{"formula": "normal Ge–Ge bond close to the interface between a nitrided GeO2 film and a (001)-oriented Ge substrate", "case": "1.1 Å into the Ge from interface 2, at a site bonded to 3 Ge + 1 N", "xc": "r²SCAN", "remark": "one site in one model; one charge is only metastable; its rebonding leaves an atom further out short of a bond; the same calculation in HSE06 missed its lab check", "thermodynamic transition level ε(+2/+1) relative to the Ge valence band maximum [eV]": -0.11, "thermodynamic transition level ε(+1/0) relative to the Ge valence band maximum [eV]": -1.34}
{"formula": "a Ge vacancy near the interface of HfO2 on Ge(001)", "case": "0.5 Å into the Ge from interface 1, the upper (001) face of Ge against HfO2, at a site bonded to 2 Ge + 2 O", "xc": "HSE06", "remark": "one site in one model; includes a wider rearrangement of the stack; this method missed its lab check", "thermodynamic transition level ε(0/-1) relative to the Ge valence band maximum [eV]": 0.50, "thermodynamic transition level (0/-1), energy below the conduction band minimum of Ge [eV]": 0.17, "thermodynamic charge-state transition energy (0/-1) measured from the valence band top of amorphous HfO2 [eV]": 2.38, "CTL (0/-1) depth below the a-HfO2 CBM [eV]": 3.18}